LDA predicts that CaLaInSn intermetallic (F4̄3m) (remark: doubtful: it includes the strain energy of another functional's geometry) has a heat of formation of -0.6 eV per atom. HSE06 gives ScAlSn intermetallic (I4/mmm) (remark: doubtful: it includes the strain energy of another functional's geometry) a heat of formation of -0.5 eV per atom.